DFT results

compound, functional, metalens zone efficiency at 633 nm [%]
rutile TiO2, "Meep, on r2SCAN with the gap of HSE06", 62